Simulation summary

[DFT (r2SCAN)] ScPdSb (space group P63/mmc, No. 194): enthalpy of formation = -0.90 eV per atom